Computed values

With r2SCAN, we obtain for helium trapped by the palladium vacancy in hexagonal Pd₂Si (space group P6̄2m, hexagonal) (the lowest of the inequivalent Pd sites, He next to 5 Si and 12 Pd, including the vacancy's formation, He taken from He gas, removed Pd referred to the pure element) (remark: not checked against measurements) an E_sol (no ZPE) of 2.43 eV and a zero-point-corrected energy of solution ΔE_sol of 2.51 eV.

With PBEsol on HSE06 geometries, we obtain for Co on a lattice site (Co_Ge) in diamond-cubic Ge (at the measured lattice, charge 0, spin 1/2, about C3v symmetry) (remark: another electronic state than HSE06's; may be spin-contaminated) a total spin population on the Co atoms of 0.92 electrons and a total spin population on the Ge atoms of 0.08 electrons.

Calculations on carbon substituted for nitrogen at the (112̄1) twin boundary in WC-structured TaN (substituting on the most compressed N site, one solute atom per 0.66 nm²) with r2SCAN (remark: not checked against measurements) yield a segregation energy E_seg (zero: solute substituting in bulk TaN, negative: bound) of -0.08 eV.

With HSE06 on r2SCAN geometries, we obtain for an In atom (bonded to 6 O; 3.97 Å from the defect) at interstitial H (charge -1; as H on metal; nearest metals Zn at 1.7 Å, Zn at 1.8 Å, Zn at 2.8 Å, Zn at 3.0 Å and In at 3.0 Å) in amorphous In-Ga-Zn oxide (In:Ga:Zn = 1:1:2) (remark: such values missed their lab check, which had only other elements; a learned potential made the glass; usually not the lowest form at this charge) a QCC C_Q for In-115 of 263 MHz.

Calculations on dissolved Ta in Nb2N (space group P-31m) (rich limits set by the pure elements or spontaneous vacancies, ignoring other compounds) with PBEsol on r2SCAN geometries (remark: the same calculation in r2SCAN missed its lab check) yield an equilibrium activation energy for diffusion by the Nb vacancy mechanism, relative to its most stable site (Nb-rich limit) of 6.65 eV and a N-rich equilibrium activation enthalpy of diffusion via V_Nb, with its most stable site as the zero of energy of 5.04 eV.

Calculations on one impact of a neutral 25 eV Ar atom on WSe₂ monolayer (incident along the normal, aimed at a point 0.1 Å from the middle of the widest gap between the top atoms, on a line that passes 1.81 Å from Se at the top and 1.94 Å from Se at the top, slab at 0 K) with r2SCAN molecular dynamics (remark: one trajectory, not a mean) yield an Ar projectile depth at deepest penetration (from the topmost host atom, positive downward) of 0.48 Å, a r_min(projectile–Se) over the trajectory of 2.00 Å, a r_min(projectile–W) over the trajectory of 2.30 Å, a highest single-atom selenium recoil energy in the target of 2.30 eV and a highest single-atom tungsten recoil energy in the target of 1.79 eV.

With optB88-vdW//rev-vdW-DF2, we obtain for the elementary step CH₂OH(ad) → CH₂(ad) + OH(ad) on HfSi(210) terminated by Si atoms (axis order b < c < a) (remark: not checked against measurements) a ΔE of reaction with adsorbates at infinite separation of -1.70 eV.

Calculations on a free-standing 0.84 nm thick (100) film of PdSi (space group Pnma) (12 atomic layers, both faces Si-terminated and cut 0.97 Å above the next Pd layer) with RPBE on rescaled r2SCAN geometries yield a N(E_F) of 0.252 states/(eV atom).

With HSE06, we obtain for substitutional Zr on the Al site adjacent to an Al monovacancy (Zr_Al–V_Al) in wurtzite AlN (charge +1, spin 3/2, about Cs symmetry, nucleus: Al with 4 N at 1.88 to 1.89 Å, 1.89 Å from the atom with the most spin, mean of 2 alike) (remark: the ground state is unsure; the isotropic part lacks core polarization) a ²⁷Al isotropic hyperfine coupling constant of -8.47 MHz and a b(²⁷Al) = (A_∥ − A_iso)/2 of 0.47 MHz.

With PBEsol on HSE06 geometries, we obtain for substitutional Ga on the In site adjacent to a native O interstitial (Ga_In–Oᵢ) in bixbyite In₂O₃ (charge +1, spin 1/2, on the In site with 6 O at a mean 2.19 Å, about C1 symmetry, nucleus: In with 6 O at 2.13 to 2.24 Å, 4.7 Å from the atom with the most spin) (remark: the isotropic part lacks core polarization) an A_iso(¹¹⁵In) of -12.5 MHz and a ¹¹⁵In anisotropic HF coupling A_aniso (A∥ = A_iso + 2A_aniso) of 1.88 MHz.

Calculations on a free-standing (001) film of 6 cation layers cut from polar orthorhombic (Pca21) Hf0.5Zr0.5O2 (polar axis c, Hf and Zr in alternate planes, with 1 HF taken up on each face per 26 Å² cell, faces named by its polarization as cut) with PBEsol on r2SCAN+rVV10 geometries (remark: not checked against measurements; the film left that phase as it relaxed, and what it became depends on the search; rough, as the bare film leaves this phase) yield a ΔE per adsorbed HF with respect to the clean film (negative when adsorption is favored) of -2.247 eV.

Calculations on grain-boundary diffusion of Al in the bcc Mo Σ13 (510)[001] symmetric tilt boundary with PBEsol (remark: the same calculation in r2SCAN missed its lab check; may depend on the cell's width) yield an Al–V pair migration energy along [001] (Mo sites) of 1.72 eV and an Al interstitial(cy) migration barrier along [15̄0] of 4.15 eV.

With HSE06, we obtain for an O vacancy with 2 N in place of 2 O beside it near the interface of orthorhombic HfO2(100) on amorphous SiO2 (0.3 Å into the orthorhombic HfO2 from interface 1) (remark: one site in one model; the defect moves or rebonds away from this site) a total spin magnetisation in charge state +1 of 1 μ_B and a Hirshfeld spin on the main spin-bearing atom, N, q = +1 of 0.71 μ_B.

Calculations on F_i in a-In-Ga-Zn-O (In:Ga:Zn = 4:2:3) with HSE06 (remark: a learned potential made the glass; not checked against measurements; a lower hop is often missed; one hop doesn't show how mobile it is) yield a σ(E_m,min) over sites, F single hop, q = -1 of 0.59 eV.

With binary-encounter-Bethe (BEB) theory on G0W0 levels//ωB97X-D3(BJ), we obtain for gaseous Sb(vinyl)3 (name: trivinylantimony) (remark: not checked against measurements) an electron energy at the ionization cross section maximum of 66 eV.

Calculations on outward diffusion of S at the Si-terminated IrSi(011) surface (axes b < a < c, 1.3 S atoms/nm², from its most stable site up to 2.15 Å deep to that on the surface) with r2SCAN+rVV10 on rescaled rev-vdW-DF2 geometries (remark: not checked against measurements; metastable, as a structure with a displaced host atom lies over 1 eV lower; a whole plane shifted sideways, so it may depend on the slab's size; a lower route may have been missed; the saddle leads to a state with a displaced host atom) yield a zero-point-exclusive overall barrier height of 0.62 eV.

Calculations on Ti_1 on Zn(0001) with r2SCAN+rVV10 (remark: this method missed its lab check on metal adatoms; functionals disagree on its spin) yield a ΔE_ads from the free atom (negative = exothermic) of -2.357 eV.

With r2SCAN+rVV10, we obtain for the reaction P-O + HCl → P-Cl + H-O of one molecule with one P-O bond in BPSG with an atomic ratio B:P:Si = 3:2:14 (modeled as Si₂₈B₆P₄O₇₅) (at one 1.56 Å bond picked as typical, with the attacked P bonded to 4 O, and the leaving O to 1 P and 1 Si at an angle of 147° to the bond) (remark: the glass is a bond-switching model) a calculated supercell bandgap at the Γ point prior to insertion of the molecule of 5.61 eV, a calculated Γ-point band gap of the supercell in the pre-reaction complex of 5.62 eV, a calculated HOMO–LUMO gap of the transition-state cell at Γ of 4.12 eV and a calculated Γ-point electronic gap of the cell in the reaction's final state of 5.65 eV.

Calculations on O on C's site next to O on C's site in C (space group Fd-3m) (charge -2, C2h symmetry) with PBEsol at r2SCAN's lattice yield a mean O–C bond length over 2 bonds for the other of the two O atoms in the defect of 1.367 Å and an average distance between one of the two defect O atoms and 2 neighboring C atoms of 1.367 Å.

Calculations on polar orthorhombic (Pca21) HfO2 with Ca on 3.12% of the cation sites and W on 3.12% of the cation sites (stress-free, one quasi-random Hf30CaWO64 cell) with r2SCAN (remark: not checked against measurements) yield a tr(ε_∞)/3 of 4.75.

With r2SCAN+rVV10, we obtain for MoF₆ on GaN(0001) with the top Ga atoms 75% OH- and 25% H₂O-covered (coverage 0.95 per nm², intact) (remark: partly dissociated, with a bond stretched by over 18%; the slab has an unscreened polarization field; the surface is metastable, as it has a lower form; at best metastable, as a reacted form is lower in r2SCAN+rVV10; a bond of the surface opens) a deformation energy of the surface of 3.82 eV, a deformation energy of the adsorbate of 4.05 eV, an interaction energy of the strained adsorbate and surface in the distortion/interaction analysis of -9.34 eV and a nonlocal correlation contribution to the adsorption energy (dispersion) of -0.49 eV.

With PBEsol + harmonic transition-state theory on rescaled r2SCAN geometries and vibrations, we obtain for Clᵢ diffusion in hexagonal NbB₂ (space group P6/mmm, hexagonal) (in the fastest direction, along [001], under 1 bar each of HCl and H2, as if the solution stayed dilute and no compound formed) (remark: not checked against measurements; the real crystal is probably full of vacancies, unlike this ideal one; the small cell strains the interstitial, raising its energy; the small cell strains the saddle, raising its energy) a common logarithm of the permeability coefficient in atoms per metre per second at 100 °C of -155.6, a common logarithm of the permeability coefficient in atoms per metre per second at 400 °C of -78.9 and a common logarithm of the permeability coefficient in atoms per metre per second at 800 °C of -43.2.

With LDA on rescaled PBEsol geometries, we obtain for a foreign Ru atom on the (111) crystal face of cubic Rh (space group Fm3̄m, cubic) (unreconstructed, with the B step (close-packed, with a triangular microfacet), on the vicinal (332) surface with terraces 12.3 Å wide, one Ru per 8.0 Å of step, with Ru in place of a top-layer Rh atom at the step's foot) a local magnetic moment on Ru of 0.0 μ_B.

Calculations on Mg on Al's site next to N on O's site in alpha-Al2O3 (space group R-3c) (charge -1, spin 1/2, about C1 symmetry, nucleus: Mg with 5 O at 1.93 to 2.12 Å and 1 N at 2.18 Å, part of the defect, 2.18 Å from the atom with the most spin) with r2SCAN on HSE06 geometries (remark: the isotropic part lacks core polarization) yield an isotropic HFCC of magnesium-25 of -2.97 MHz and an axial component b of the ²⁵Mg hyperfine tensor (A_∥ = A_iso + 2b) of -1.30 MHz.